Simulation summary

Within HSE03, a 2D sheet of SnCl₂ (lattice parameters set to PbCl₂ values) is found to have a calculated E_g^dir of 3.872 eV.
Within DFT-PBE, GeSb₂S₂Te₂ (space group Imm2) is found to have a unit-cell edge length a of 5.657 Å, a lattice parameter b of 6.039 Å, a c-axis lattice parameter of 11.87 Å, a theoretical density of 5.207 g cm⁻³ and a ⟨d_NN⟩ of 2.611 Å.
Within DFT-r2SCAN, Li₂Sn₂C₃ (space group R3m) is found to have a mean density of states in a window of roughly ±0.2 eV centred on E_F of 0.304 states/eV per atom.
Within DFT (LDA), MgO (space group Fm-3m) (+0.8% biaxial strain in the (001) plane) is found to have a m_h* (harmonic average over directions) of 0.844 mₑ, an E(ε) − E(0) of 1.268 meV/atom and an average in-plane stress (σ_xx + σ_yy)/2 (tensile > 0) of 2.755 GPa.
half-Heusler LuNiBi (space group F4̄3m) ((001) in-plane biaxial strain of -1.5%, no out-of-plane cell relaxation) was studied in DFT-PBEsol, where its E(ε) − E(0) equals 8.023 meV/atom and its average in-plane stress (σ_xx + σ_yy)/2 (tensile > 0) equals -3.897 GPa.
Sr₂SiCO₆ (space group R32) ((0001) biaxial strain, ε = +1%) was studied in DFT-PBE, where its lowest ω_opt(Γ) (< 0 if imaginary) equals 85.58 1/cm.
Within DFT-PBE, PtAgCuTa (space group Pmmm) is found to have a cell volume per atom of 16.2 A^3/atom.
In the lab, unstrained CdTe (zinc blende, F-43m) shows a density of 5.8 g/cm³. In the lab, unstrained CdTe (zincblende, F-43m) shows a = 6.481 Å (298 K). Within DFT-PBEsol, zinc blende CdTe (space group F4̄3m) (under uniaxial strain of +1% in the [111] direction) is found to have a unit-cell edge length a of 6.502 Å, a theoretical density of 5.800 g cm⁻³, a ⟨d_NN⟩ of 2.814 Å, a d_min(Cd–first shell) of 2.814 Å, a maximum first-shell bond length around cadmium of 2.820 Å and a mean transverse normal strain of -0.290 %.